According to PBE0-D3(BJ)//ωB97X-D3(BJ), the gas-phase ion-pair formation e⁻ + MoO(Me-amd) → MoO⁺ + Me-amd⁻ + e⁻ (Me-amd: N,N'-dimethylacetamidinato) (remark: not checked against measurements; a ground state's spin is unsure) has a thermodynamic threshold (T = 0 K) of 10.55 eV.

At the B2GP-PLYP-D3(BJ)//ωB97X-D3(BJ) level, the gas-phase ion-pair formation e⁻ + MoCpF2 → MoCpF⁺ + F⁻ + e⁻ (remark: not checked against measurements; a ground state's spin is unsure) shows a thermodynamic threshold (T = 0 K) of 8.00 eV.

According to B2GP-PLYP-D3(BJ)//ωB97X-D3(BJ), the gas-phase dissociative electron attachment e⁻ + SiMe(OMe)3 → SiMe(OMe)2⁻ + OCH3 (remark: not checked against measurements) has a thermodynamic threshold (T = 0 K) of 4.21 eV.

At the r²SCAN-D4//ωB97X-D3(BJ) level, the gas-phase dissociative electron attachment e⁻ + Zr(OMe)4(CO) → Zr(OMe)4⁻ + CO (remark: not checked against measurements) shows a thermodynamic threshold (T = 0 K) of 0.47 eV.

At the B2GP-PLYP-D3(BJ)//ωB97X-D3(BJ) level, Cl⁻ formation from gaseous Cl2O by electron-induced ion-pair dissociation, leaving ClO⁺ (remark: not checked against measurements) shows a thermodynamic threshold (T = 0 K) of 8.58 eV.

According to CCSD(T)//ωB97X-D3(BJ), the gas-phase dissociative electron attachment e⁻ + MeCH=NH → CH3CHN + H⁻ (parent molecule: ethanimine) (remark: not checked against measurements) has a thermodynamic threshold (T = 0 K) of 3.07 eV.

At the CCSD(T)//ωB97X-D3(BJ) level, the gas-phase dissociative electron attachment e⁻ + SiH(NSi2H6) → SiH + NSi2H6⁻ (remark: not checked against measurements) shows a thermodynamic threshold (T = 0 K) of 1.65 eV.

At the PBE0-D3(BJ)//ωB97X-D3(BJ) level, the gas-phase dissociative electron attachment e⁻ + GaMe2(tBu) → GaMe2 + tBu⁻ (remark: not checked against measurements) shows a thermodynamic threshold (T = 0 K) of 2.79 eV.

According to ωB97M-V//ωB97X-D3(BJ), the gas-phase dissociative ionization e⁻ + Zr(OEt)3 → Zr(OEt)2 + OEt⁺ (rearranged) + 2 e⁻ (remark: not checked against measurements; a ground state's spin is unsure; spin-contaminated) has a thermodynamic threshold (T = 0 K) of 11.36 eV.

According to ωB97M-V//ωB97X-D3(BJ), the gas-phase dissociative electron attachment e⁻ + GaMe2(NHtBu) → GaMe2⁻ + NHtBu (remark: not checked against measurements) has a thermodynamic threshold (T = 0 K) of 2.72 eV.

At the CCSD(T)//ωB97X-D3(BJ) level, the gas-phase dissociative ionization e⁻ + SiMe2(SH) → SiMe2⁺ + SH + 2 e⁻ (remark: not checked against measurements) shows a thermodynamic threshold (T = 0 K) of 10.65 eV.

According to PBE0-D3(BJ)//ωB97X-D3(BJ), Cl⁻ formation from gaseous CoCl2Br by electron-induced ion-pair dissociation, leaving CoClBr⁺ (remark: not checked against measurements) has a thermodynamic threshold (T = 0 K) of 8.62 eV.